Simulation summary

According to r²SCAN+rVV10, Sb3 Si2 in P3̄m1, trigonal has a net magnetic moment of 0.00 μB/atom.
At the r2SCAN level, ordered Sc₀.₆In₀.₄N in R3m, rhombohedral shows a net magnetic moment of 0.00 μB/atom.
At the r²SCAN+rVV10 level, chromium chloride (CrCl₂) in I4₁/a, tetragonal shows a net magnetic moment of 0.00 μB/atom.
At the r²SCAN+rVV10 level, CdTh5Te4 in P4/mmm shows a net magnetic moment of 0.00 μB/atom.
According to r2SCAN, MoNi₂Cu intermetallic in Pmmm, orthorhombic has a net magnetic moment of 0.00 μB/atom.
At the HSE06 level, F24 O32 Te15 in P1, triclinic shows a net magnetic moment of 0.00 μB/atom.
At the r2SCAN level, B1 N2 Ti4 in Cmcm, orthorhombic shows a net magnetic moment of 0.00 μB/atom.
According to r2SCAN, ZrSi3 in Pmma has a net magnetic moment of 0.00 μB/atom.
According to PBE0, Ca3(BO3)2 in R-3c has a net magnetic moment of 0.00 μB/atom.
At the r2SCAN level, yttrium gallium oxide (Y₃GaO₆) in P2₁/m, monoclinic shows a net magnetic moment of 0.00 μB/atom.
According to r2SCAN, Ge2 N2 O1 in Pnma, orthorhombic has a net magnetic moment of 0.00 μB/atom.
According to r²SCAN+rVV10, Hg3 I2 P2 in R3̄m, rhombohedral has a net magnetic moment of 0.00 μB/atom.
According to r2SCAN, sodium nickel nitride (Na₂NiN) in P3̄m1, trigonal has a net magnetic moment of 0.00 μB/atom.
At the r2SCAN level, SrIrGa intermetallic in P4/nmm, tetragonal shows a net magnetic moment of 0.00 μB/atom.
According to r²SCAN+rVV10, Mg5 P2 Te2 in P3̄m1, trigonal has a net magnetic moment of 0.00 μB/atom.
According to HSE06, cadmium zinc telluride (CdZn₂Te₃) in Cmc2₁, orthorhombic has a net magnetic moment of 0.00 μB/atom.
At the r2SCAN level, lanthanum technetium carbide (La₂TcC₂) in Pnma, orthorhombic shows a net magnetic moment of 0.00 μB/atom.
According to r2SCAN, Cs2LiAlF6 in Fm-3m has a net magnetic moment of 0.00 μB/atom.
At the r2SCAN level, barium gadolinium palladium oxide (BaGd₂PdO₅) in P4/mbm, tetragonal shows a net magnetic moment of 0.00 μB/atom.
According to r²SCAN+rVV10, LiGaBr4 in P21/c has a net magnetic moment of 0.00 μB/atom.
At the r2SCAN level, Mg2MnNi3 in R-3m shows a net magnetic moment of 0.71 μB/atom.
At the r2SCAN level, MnBi intermetallic in P4/mmm, tetragonal shows a net magnetic moment of 0.00 μB/atom. In the lab, MnBi (NiAs type, P63/mmc) shows a saturation moment per atom of 1.9 μB.
At the r²SCAN+U+rVV10 level, FeZrF7 in P21 shows a net magnetic moment of 0.00 μB/atom.
According to r²SCAN+rVV10, Br1 O6 P2 Pm1 in Pbcm, orthorhombic (remark: 4f moments left out) has a net magnetic moment of 0.00 μB/atom.
According to r²SCAN+rVV10, Mg2CrBi in Cmcm has a net magnetic moment of 0.00 μB/atom.
According to r2SCAN, indium titanium nitride (InTi₄N₅) in P3̄m1, trigonal has a net magnetic moment of 0.00 μB/atom.
According to B3LYP, Al1 Ca3 O12 Tb1 Ti3 in R3, rhombohedral (remark: 4f moments left out) has a net magnetic moment of 0.00 μB/atom.
At the r2SCAN level, rhenium nitride (ReN₂) in P2₁/c, monoclinic shows a net magnetic moment of 0.00 μB/atom.
At the r²SCAN+rVV10 level, lanthanum iron sulfide (La₂FeS₄) in I4̄m2, tetragonal shows a net magnetic moment of 0.00 μB/atom.
At the r²SCAN+rVV10 level, C2 I2 Pt1 Rb4 in C2/m, monoclinic shows a net magnetic moment of 0.00 μB/atom.
According to r2SCAN, Li8 Lu1 Sc1 Te13 Ti4 in P3m1, trigonal (remark: the magnetic order is undecided) has a net magnetic moment of 0.15 μB/atom.
According to r2SCAN, ZnSiO3 in P212121 has a net magnetic moment of 0.00 μB/atom.